Relaxed structures from a DFT study of H at the Σ9 (114)[1-10] symmetric tilt grain boundary in fcc Cu

They can include metastable forms and reference structures, such as a clean host or a free molecule. Learned potentials proposed many of the starting structures, and made any amorphous part.

A slab (Cu216H), relaxed in r2SCAN with the first 32 atoms held:
217
Lattice="10.1135 0 0 5.0567 10.727 0 0 0 35.8" pbc="T T F"
Cu 0.633 1.252 16.306
Cu 3.161 1.252 16.306
Cu 5.69 1.252 16.306
Cu 8.218 1.252 16.306
Cu 4.426 5.955 16.878
Cu 6.954 5.955 16.878
Cu 9.482 5.955 16.878
Cu 12.01 5.955 16.878
Cu 6.954 10.02 17.302
Cu 9.482 10.02 17.302
Cu 12.01 10.02 17.302
Cu 14.539 10.02 17.302
Cu 1.897 2.639 17.849
Cu 4.426 2.639 17.849
Cu 6.954 2.639 17.849
Cu 9.482 2.639 17.849
Cu 5.69 8.003 17.95
Cu 8.218 8.003 17.95
Cu 10.746 8.003 17.95
Cu 13.274 8.003 17.95
Cu 3.161 4.656 18.496
Cu 5.69 4.656 18.496
Cu 8.218 4.656 18.496
Cu 10.746 4.656 18.496
Cu 0.633 0.592 18.92
Cu 3.161 0.592 18.92
Cu 5.69 0.592 18.92
Cu 8.218 0.592 18.92
Cu 4.426 6.616 19.492
Cu 6.954 6.616 19.492
Cu 9.482 6.616 19.492
Cu 12.01 6.616 19.492
H 10.725 5.027 6.43
Cu 5.671 8.284 6.498
Cu 8.198 8.276 6.504
Cu 10.728 8.32 6.498
Cu 13.258 8.276 6.504
Cu 9.462 6.096 6.899
Cu 11.989 6.096 6.899
Cu 4.402 6.11 6.959
Cu 6.934 6.111 6.959
Cu 6.936 10.298 7.476
Cu 9.461 10.299 7.477
Cu 11.997 10.298 7.477
Cu 14.522 10.298 7.477
Cu 3.165 4.053 7.914
Cu 5.672 4.062 7.908
Cu 8.178 4.053 7.914
Cu 10.728 4.05 7.855
Cu 4.41 8.009 8.541
Cu 6.935 8.009 8.541
Cu 9.464 7.993 8.529
Cu 11.994 7.993 8.529
Cu 3.143 1.514 8.582
Cu 5.673 1.514 8.584
Cu 8.201 1.514 8.582
Cu 10.729 1.522 8.578
Cu 4.409 5.663 9.341
Cu 6.939 5.664 9.341
Cu 9.457 5.666 9.347
Cu 12.005 5.667 9.347
Cu 5.675 9.9 9.587
Cu 8.204 9.894 9.589
Cu 10.732 9.89 9.586
Cu 13.259 9.894 9.589
Cu 1.871 3.272 9.928
Cu 9.476 3.272 9.928
Cu 4.409 3.261 9.953
Cu 6.937 3.261 9.954
Cu 5.675 7.438 10.586
Cu 8.201 7.443 10.588
Cu 10.732 7.435 10.573
Cu 13.263 7.443 10.588
Cu 1.886 0.967 10.774
Cu 4.414 0.961 10.775
Cu 6.943 0.961 10.775
Cu 9.471 0.966 10.774
Cu 3.152 5.004 11.408
Cu 5.677 5.004 11.4
Cu 8.201 5.004 11.408
Cu 10.734 5.004 11.394
Cu 4.418 9.298 11.662
Cu 6.942 9.298 11.662
Cu 9.474 9.29 11.659
Cu 11.999 9.29 11.659
Cu 3.149 2.7 12.139
Cu 5.683 2.698 12.148
Cu 8.216 2.7 12.138
Cu 10.739 2.701 12.142
Cu 4.418 6.779 12.632
Cu 6.945 6.78 12.633
Cu 9.476 6.779 12.626
Cu 12.001 6.779 12.627
Cu 0.628 0.373 12.877
Cu 3.157 0.366 12.874
Cu 5.685 0.365 12.874
Cu 8.212 0.366 12.874
Cu 4.422 4.414 13.573
Cu 6.947 4.415 13.574
Cu 9.478 4.417 13.566
Cu 12.005 4.418 13.566
Cu 5.685 8.623 13.688
Cu 8.214 8.622 13.687
Cu 10.742 8.622 13.69
Cu 13.27 8.622 13.688
Cu 1.898 2.121 14.313
Cu 4.423 2.117 14.311
Cu 6.955 2.116 14.311
Cu 9.48 2.12 14.313
Cu 3.157 6.212 14.73
Cu 5.686 6.212 14.732
Cu 8.216 6.212 14.729
Cu 10.743 6.214 14.731
Cu 6.953 10.403 14.882
Cu 9.481 10.402 14.882
Cu 12.009 10.402 14.883
Cu 14.537 10.403 14.882
Cu 4.421 8.119 15.766
Cu 6.95 8.119 15.766
Cu 9.478 8.119 15.766
Cu 12.008 8.119 15.767
Cu 3.16 3.863 15.871
Cu 5.687 3.861 15.875
Cu 8.216 3.864 15.87
Cu 10.744 3.863 15.869
Cu 4.422 9.229 19.927
Cu 6.95 9.229 19.927
Cu 9.479 9.228 19.927
Cu 12.007 9.229 19.927
Cu 3.157 2.757 20.033
Cu 5.685 2.757 20.033
Cu 8.214 2.757 20.033
Cu 10.742 2.757 20.033
Cu 3.16 5.042 20.916
Cu 5.688 5.042 20.917
Cu 8.216 5.041 20.916
Cu 10.745 5.041 20.916
Cu 1.893 0.851 21.067
Cu 4.422 0.85 21.066
Cu 6.95 0.85 21.066
Cu 9.479 0.851 21.067
Cu 5.689 7.488 21.483
Cu 8.217 7.487 21.483
Cu 10.746 7.487 21.483
Cu 13.274 7.488 21.483
Cu 1.892 3.264 22.111
Cu 4.42 3.264 22.11
Cu 6.949 3.264 22.11
Cu 9.477 3.264 22.11
Cu 5.684 9.784 22.231
Cu 8.213 9.784 22.231
Cu 10.741 9.784 22.231
Cu 13.269 9.784 22.23
Cu 4.421 5.739 22.922
Cu 6.949 5.738 22.922
Cu 9.477 5.738 22.921
Cu 12.006 5.739 22.921
Cu 3.153 1.421 23.166
Cu 5.681 1.421 23.166
Cu 8.209 1.421 23.166
Cu 10.738 1.421 23.166
Cu 4.418 8.071 23.654
Cu 6.947 8.071 23.654
Cu 9.475 8.071 23.654
Cu 12.003 8.071 23.654
Cu 3.152 3.939 24.136
Cu 5.68 3.938 24.136
Cu 8.208 3.938 24.136
Cu 10.737 3.939 24.137
Cu 6.94 10.376 24.399
Cu 9.469 10.376 24.399
Cu 11.997 10.376 24.399
Cu 14.525 10.376 24.399
Cu 3.15 6.337 25.022
Cu 5.679 6.337 25.022
Cu 8.207 6.337 25.022
Cu 10.736 6.337 25.022
Cu 1.883 2.082 25.211
Cu 4.411 2.082 25.211
Cu 6.939 2.082 25.211
Cu 9.467 2.082 25.211
Cu 5.673 8.637 25.852
Cu 8.201 8.637 25.852
Cu 10.73 8.637 25.852
Cu 13.258 8.637 25.852
Cu 4.411 4.543 26.207
Cu 6.939 4.543 26.206
Cu 9.467 4.543 26.207
Cu 11.996 4.544 26.207
Cu 0.616 0.311 26.459
Cu 3.145 0.311 26.46
Cu 5.673 0.31 26.459
Cu 8.201 0.31 26.459
Cu 4.408 6.889 27.217
Cu 6.936 6.889 27.216
Cu 9.465 6.889 27.217
Cu 11.993 6.889 27.217
Cu 3.144 2.656 27.255
Cu 5.673 2.656 27.255
Cu 8.201 2.656 27.255
Cu 10.729 2.656 27.255
Cu 6.936 9.436 27.893
Cu 9.464 9.435 27.893
Cu 11.993 9.435 27.893
Cu 14.521 9.436 27.893
Cu 3.144 4.941 28.32
Cu 5.672 4.941 28.32
Cu 8.201 4.941 28.32
Cu 10.729 4.942 28.32
Cu 0.613 0.753 28.847
Cu 3.141 0.753 28.847
Cu 5.67 0.753 28.846
Cu 8.198 0.753 28.846
Cu 1.879 2.926 29.295
Cu 4.408 2.926 29.295
Cu 6.936 2.926 29.295
Cu 9.464 2.926 29.295

A slab (Cu216H), relaxed in r2SCAN with the first 32 atoms held:
217
Lattice="10.1135 0 0 5.0567 10.727 0 0 0 35.8" pbc="T T F"
Cu 0.633 1.252 16.306
Cu 3.161 1.252 16.306
Cu 5.69 1.252 16.306
Cu 8.218 1.252 16.306
Cu 4.426 5.955 16.878
Cu 6.954 5.955 16.878
Cu 9.482 5.955 16.878
Cu 12.01 5.955 16.878
Cu 6.954 10.02 17.302
Cu 9.482 10.02 17.302
Cu 12.01 10.02 17.302
Cu 14.539 10.02 17.302
Cu 1.897 2.639 17.849
Cu 4.426 2.639 17.849
Cu 6.954 2.639 17.849
Cu 9.482 2.639 17.849
Cu 5.69 8.003 17.95
Cu 8.218 8.003 17.95
Cu 10.746 8.003 17.95
Cu 13.274 8.003 17.95
Cu 3.161 4.656 18.496
Cu 5.69 4.656 18.496
Cu 8.218 4.656 18.496
Cu 10.746 4.656 18.496
Cu 0.633 0.592 18.92
Cu 3.161 0.592 18.92
Cu 5.69 0.592 18.92
Cu 8.218 0.592 18.92
Cu 4.426 6.616 19.492
Cu 6.954 6.616 19.492
Cu 9.482 6.616 19.492
Cu 12.01 6.616 19.492
Cu 5.674 8.279 6.501
Cu 8.203 8.279 6.501
Cu 10.731 8.279 6.501
Cu 13.259 8.279 6.501
Cu 4.409 6.106 6.95
Cu 6.937 6.106 6.95
Cu 9.466 6.106 6.95
Cu 11.994 6.106 6.95
Cu 6.939 10.295 7.476
Cu 9.468 10.295 7.476
Cu 11.996 10.295 7.476
Cu 14.524 10.295 7.476
Cu 3.146 4.062 7.904
Cu 5.674 4.062 7.905
Cu 8.203 4.062 7.904
Cu 10.731 4.062 7.904
Cu 4.411 8.01 8.541
Cu 6.939 8.01 8.541
Cu 9.468 8.01 8.541
Cu 11.996 8.01 8.541
Cu 3.146 1.516 8.58
Cu 5.675 1.516 8.58
Cu 8.203 1.516 8.581
Cu 10.731 1.516 8.581
Cu 4.411 5.665 9.337
Cu 6.939 5.665 9.338
Cu 9.467 5.665 9.337
Cu 11.996 5.665 9.337
Cu 5.677 9.898 9.59
Cu 8.206 9.898 9.589
Cu 10.734 9.898 9.59
Cu 13.262 9.898 9.59
Cu 1.883 3.265 9.946
Cu 4.411 3.265 9.946
Cu 6.939 3.265 9.946
Cu 9.468 3.265 9.946
Cu 5.677 7.438 10.586
Cu 8.205 7.438 10.586
Cu 10.734 7.438 10.585
Cu 13.262 7.438 10.585
Cu 1.888 0.965 10.775
Cu 4.417 0.965 10.775
Cu 6.945 0.965 10.775
Cu 9.473 0.965 10.775
Cu 3.15 5.006 11.399
Cu 5.678 5.006 11.399
Cu 8.206 5.006 11.399
Cu 10.735 5.006 11.398
Cu 4.418 9.295 11.661
Cu 6.946 9.295 11.661
Cu 9.474 9.294 11.661
Cu 12.003 9.294 11.661
Cu 3.156 2.701 12.144
Cu 5.684 2.701 12.143
Cu 8.212 2.701 12.144
Cu 10.741 2.701 12.143
Cu 4.418 6.78 12.632
Cu 6.947 6.78 12.632
Cu 9.476 6.78 12.631
Cu 12.004 6.78 12.632
Cu 0.63 0.369 12.876
Cu 3.158 0.369 12.876
Cu 5.687 0.369 12.876
Cu 8.215 0.369 12.876
Cu 4.422 4.417 13.568
Cu 6.95 4.417 13.567
Cu 9.478 4.417 13.567
Cu 12.006 4.417 13.567
Cu 5.686 8.623 13.688
Cu 8.215 8.623 13.688
Cu 10.743 8.623 13.688
Cu 13.272 8.623 13.688
Cu 1.897 2.12 14.314
Cu 4.426 2.12 14.314
Cu 6.954 2.12 14.314
Cu 9.482 2.12 14.314
Cu 3.159 6.211 14.731
Cu 5.687 6.212 14.732
Cu 8.216 6.211 14.731
Cu 10.744 6.211 14.731
Cu 6.953 10.402 14.882
Cu 9.482 10.403 14.883
Cu 12.01 10.402 14.882
Cu 14.538 10.402 14.882
Cu 4.422 8.119 15.766
Cu 6.95 8.119 15.766
Cu 9.479 8.119 15.766
Cu 12.007 8.119 15.766
Cu 3.158 3.863 15.87
Cu 5.687 3.864 15.872
Cu 8.216 3.863 15.871
Cu 10.744 3.864 15.871
Cu 4.423 9.229 19.926
Cu 6.952 9.229 19.927
Cu 9.48 9.229 19.926
Cu 12.008 9.23 19.926
Cu 3.159 2.757 20.033
Cu 5.687 2.759 20.035
Cu 8.216 2.757 20.033
Cu 10.744 2.756 20.034
Cu 3.164 5.041 20.916
Cu 5.69 5.044 20.922
Cu 8.215 5.041 20.915
Cu 10.746 5.039 20.915
Cu 1.895 0.851 21.067
Cu 4.423 0.852 21.067
Cu 6.951 0.852 21.067
Cu 9.479 0.85 21.066
Cu 5.689 7.486 21.482
Cu 8.217 7.486 21.481
Cu 10.746 7.486 21.483
Cu 13.275 7.487 21.481
Cu 1.896 3.264 22.111
Cu 4.422 3.264 22.113
Cu 6.951 3.265 22.114
Cu 9.478 3.264 22.111
Cu 5.686 9.785 22.228
Cu 8.214 9.784 22.229
Cu 10.743 9.784 22.227
Cu 13.272 9.784 22.231
Cu 4.419 5.74 22.929
Cu 6.955 5.74 22.929
Cu 9.48 5.733 22.919
Cu 12.007 5.733 22.919
Cu 3.154 1.421 23.166
Cu 5.683 1.421 23.168
Cu 8.213 1.421 23.166
Cu 10.74 1.423 23.165
Cu 9.472 8.066 23.646
Cu 12.01 8.066 23.646
Cu 4.423 8.071 23.651
Cu 6.946 8.07 23.651
Cu 3.151 3.941 24.141
Cu 5.682 3.94 24.139
Cu 8.215 3.94 24.141
Cu 10.739 3.928 24.141
Cu 6.941 10.378 24.397
Cu 9.467 10.378 24.397
Cu 12.004 10.378 24.396
Cu 14.531 10.378 24.398
Cu 3.141 6.338 25.037
Cu 5.681 6.335 25.023
Cu 8.221 6.338 25.037
Cu 10.738 6.33 25.013
Cu 1.888 2.075 25.217
Cu 4.41 2.086 25.209
Cu 6.944 2.086 25.209
Cu 9.467 2.075 25.217
Cu 5.676 8.633 25.849
Cu 8.198 8.636 25.838
Cu 13.267 8.636 25.839
Cu 10.733 8.652 25.79
Cu 4.412 4.545 26.209
Cu 6.943 4.544 26.209
Cu 9.476 4.547 26.217
Cu 11.993 4.547 26.218
Cu 0.618 0.302 26.46
Cu 3.161 0.294 26.469
Cu 5.675 0.319 26.453
Cu 8.188 0.294 26.469
Cu 4.407 6.888 27.219
Cu 6.944 6.888 27.219
Cu 3.147 2.65 27.256
Cu 8.203 2.649 27.256
Cu 10.732 2.64 27.259
Cu 5.675 2.663 27.253
Cu 9.477 6.889 27.256
Cu 11.986 6.888 27.255
Cu 6.943 9.424 27.889
Cu 9.477 9.406 27.913
Cu 11.985 9.405 27.913
Cu 14.519 9.424 27.889
H 10.73 8.052 28.013
Cu 3.149 4.929 28.327
Cu 5.675 4.94 28.323
Cu 8.202 4.929 28.326
Cu 10.732 4.898 28.338
Cu 0.618 0.735 28.849
Cu 3.153 0.736 28.846
Cu 8.196 0.736 28.846
Cu 5.674 0.762 28.839
Cu 1.886 2.899 29.301
Cu 4.41 2.919 29.297
Cu 6.94 2.92 29.297
Cu 9.464 2.899 29.3
